Computed values

According to HISS, the Ti$_{\mathrm{i}}$ defect in monoclinic HfO$_2$ (P2$_1$/c) (spin magnetic moments of 0 and 1 μB in charge states +2 and +1, respectively) (remark: the spin is unsure; a lower electronic state was found; such values missed their lab check) has a vertical emission energy for radiative electron capture at charge state +2 of 0.86 eV and a vertical photoionisation energy for electron release from charge state +1 of 2.65 eV.

At the HSE06 level, the C$_{\mathrm{i}}$ defect in beta-N$_4$Si$_3$ (net spin moment: 1 μB for charge +3, 0 μB for charge +2, metastable defect configuration for charge +2) (remark: such energies were too low in their lab check) shows a vertical emission energy for radiative electron capture at charge state +3 of 3.60 eV and a Franck-Condon photoionization energy for hole release from charge +3 of 2.16 eV.